{"formula": "TiV2CrC4", "sg": "R3m", "case": "keeping the ZrV2CrC4 lattice", "xc": "DFT-PBEsol", "net magnetization [μ_B/atom]": 0.17}
{"formula": "FeAsO4", "sg": "I4_1/a", "case": "under 6 GPa", "xc": "HSE12", "net magnetization [μ_B/atom]": 0.83}